First-principles data

[rev-vdW-DF2] CHC on Pt(111): nearest surface Pt distance from adsorbate C = 1.89 Å, d(C–C) in the adsorbate = 1.34 Å, adsorbate C–H bond length = 1.09 Å